Simulation summary

1. tetragonal Ba2Au5Ge2 (P4/mmm, #123): r2SCAN mean Bader basin volume V_Bader of Ba 27.9 Å^3, mean Bader basin volume V_Bader of Au 30.7 Å^3, mean Bader basin volume V_Bader of Ge 18.6 Å^3
2. Sc2MnFeSi2C (Cm): r2SCAN scandium 3d occupation number per atom 1.9, centroid of the occupied Sc 3d PDOS (EF = 0) -2.42 eV, manganese 3d occupation number per atom 5.9, centroid of the occupied Mn 3d PDOS (EF = 0) -2.45 eV, iron 3d occupation number per atom 6.8, centroid of the occupied Fe 3d PDOS (EF = 0) -2.64 eV